Simulation summary

DFT-LDA gives tetragonal TiFe₄S₄ (I4/m) (remark: doubtful: it includes the strain energy of another functional's geometry) a mixing enthalpy with respect to I4/m Ti₅S₄ and I4/m Fe₅S₄ of 17.70 meV per atom.